DFT results

DFT (r2SCAN) run on Sc6NiZn5 in Cmmm, orthorhombic (remark: metallic, and in good metals electrons carry most of the heat) finished: B/G ratio = 1.76, speed of sound (longitudinal) = 5.50 km s⁻¹, speed of sound (transverse waves) = 3.13 km s⁻¹, average sound velocity = 3.48 km s⁻¹, Debye temperature (ΘD) = 395 K, amorphous limit of the lattice thermal conductivity = 0.95 W/(m K)
r²SCAN+rVV10 run on RbGdZnTe3 in Cmcm, orthorhombic finished: B/G ratio = 1.83, speed of sound (longitudinal) = 2.65 km s⁻¹, speed of sound (transverse waves) = 1.49 km s⁻¹, average sound velocity = 1.66 km s⁻¹, Debye temperature (ΘD) = 152 K, amorphous limit of the lattice thermal conductivity = 0.30 W/(m K)
DFT (r2SCAN) run on BaGa2Ge2O8 in C2/c, monoclinic finished: B/G ratio = 2.76, speed of sound (longitudinal) = 4.95 km s⁻¹, speed of sound (transverse waves) = 2.45 km s⁻¹, average sound velocity = 2.75 km s⁻¹, Debye temperature (ΘD) = 326 K, amorphous limit of the lattice thermal conductivity = 0.87 W/(m K)
DFT (r2SCAN) run on Y2CoRhB2N2 in P-4m2, tetragonal (remark: metallic, and in good metals electrons carry most of the heat) finished: B/G ratio = 1.91, speed of sound (longitudinal) = 7.17 km s⁻¹, speed of sound (transverse waves) = 3.98 km s⁻¹, average sound velocity = 4.44 km s⁻¹, Debye temperature (ΘD) = 578 K, amorphous limit of the lattice thermal conductivity = 1.6 W/(m K)
DFT (r2SCAN) run on ScPd4Sb in C2/m, monoclinic (remark: metallic, and in good metals electrons carry most of the heat) finished: B/G ratio = 4.70, speed of sound (longitudinal) = 4.38 km s⁻¹, speed of sound (transverse waves) = 1.78 km s⁻¹, average sound velocity = 2.02 km s⁻¹, Debye temperature (ΘD) = 236 K, amorphous limit of the lattice thermal conductivity = 0.68 W/(m K)
DFT (r2SCAN) run on Y5BS4 in I4/m (remark: metallic, and in good metals electrons carry most of the heat) finished: B/G ratio = 1.44, speed of sound (longitudinal) = 6.20 km s⁻¹, speed of sound (transverse waves) = 3.72 km s⁻¹, average sound velocity = 4.11 km s⁻¹, Debye temperature (ΘD) = 444 K, amorphous limit of the lattice thermal conductivity = 1.0 W/(m K)
DFT (r2SCAN) run on lanthanum orthotellurate in P2_12_12_1, orthorhombic finished: B/G ratio = 2.42, speed of sound (longitudinal) = 5.42 km s⁻¹, speed of sound (transverse waves) = 2.80 km s⁻¹, average sound velocity = 3.13 km s⁻¹, Debye temperature (ΘD) = 377 K, amorphous limit of the lattice thermal conductivity = 1.0 W/(m K)
r²SCAN+rVV10 run on SrCaAgBi in F-43m finished: B/G ratio = 1.64, speed of sound (longitudinal) = 3.35 km s⁻¹, speed of sound (transverse waves) = 1.95 km s⁻¹, average sound velocity = 2.16 km s⁻¹, Debye temperature (ΘD) = 208 K, amorphous limit of the lattice thermal conductivity = 0.42 W/(m K)
DFT (r2SCAN) run on La3SnSi in Cmmm, orthorhombic (remark: metallic, and in good metals electrons carry most of the heat) finished: B/G ratio = 1.76, speed of sound (longitudinal) = 3.95 km s⁻¹, speed of sound (transverse waves) = 2.25 km s⁻¹, average sound velocity = 2.50 km s⁻¹, Debye temperature (ΘD) = 236 K, amorphous limit of the lattice thermal conductivity = 0.47 W/(m K)
DFT (r2SCAN) run on Sc4O in Pm-3m (remark: metallic, and in good metals electrons carry most of the heat) finished: B/G ratio = 1.66, speed of sound (longitudinal) = 6.66 km s⁻¹, speed of sound (transverse waves) = 3.85 km s⁻¹, average sound velocity = 4.27 km s⁻¹, Debye temperature (ΘD) = 476 K, amorphous limit of the lattice thermal conductivity = 1.1 W/(m K)
r²SCAN+rVV10 run on NaSrSb in P-62m, hexagonal finished: B/G ratio = 1.32, speed of sound (longitudinal) = 4.01 km s⁻¹, speed of sound (transverse waves) = 2.46 km s⁻¹, average sound velocity = 2.71 km s⁻¹, Debye temperature (ΘD) = 256 K, amorphous limit of the lattice thermal conductivity = 0.50 W/(m K)
DFT (r2SCAN) run on CaRu4Si2 in Cmmm, orthorhombic (remark: metallic, and in good metals electrons carry most of the heat) finished: B/G ratio = 1.47, speed of sound (longitudinal) = 6.69 km s⁻¹, speed of sound (transverse waves) = 4.00 km s⁻¹, average sound velocity = 4.42 km s⁻¹, Debye temperature (ΘD) = 527 K, amorphous limit of the lattice thermal conductivity = 1.3 W/(m K)